DFT results

At the rev-vdW-DF2 level, L11 CuNi [R-3m, No. 166] (-2.4% uniaxial deformation along [1-100]) (remark: doubtful) shows a density of states within about 0.2 eV of the Fermi level of 0.772 states/eV per atom.
According to DFT (PBE), a two-dimensional crystal of SbVN2Cl2 (biaxially strained in plane by +0.8%) has a density of states within about 0.2 eV of the Fermi level of 0.366 states/eV per atom.
At the r²SCAN+rVV10 level, HfZrC2 [P4/mmm] shows a density of states within about 0.2 eV of the Fermi level of 0.121 states/eV per atom.
At the DFT (PBEsol) level, Mn3Ba2As2O2 [I-4m2, No. 119] shows a density of states within about 0.2 eV of the Fermi level of 0.385 states/eV per atom and a largest spin moment on one atom of 3.458 μB.